| Compound | Case | Functional | Remark | Result |
|---|---|---|---|---|
| Ru(10-10) with 1.1 Cl per nm² on its terrace | etch step *RuO2 + *Cl → RuO2Cl(g) (the Ru is an adatom, and takes Cl from the terrace), 0.92 nm² cell | r²SCAN+rVV10 | not checked against measurements; r2SCAN+rVV10's magnetism here may be an artefact; the open-shell product is less sure | ΔEr for forming the separated products 7.20 eV; ΔE_des of the gaseous product 6.74 eV |
| uncharged 180° domain wall in an SnS-type monolayer of SnGeTe2 (Ge and Te above, Sn and Te below) | initial guess with the wall lying between two rows, two walls every 10 cells | r²SCAN+rVV10 | not checked against measurements; the wall may be at a saddle, and functionals differ widely | wall line energy γDW (negative values indicate a preference for stripes) 63.52 meV/Å; domain-wall width from the steepest row-to-row gradient 5.5 Å; maximum polar displacement within a domain as a fraction of the single-domain value 0.99 |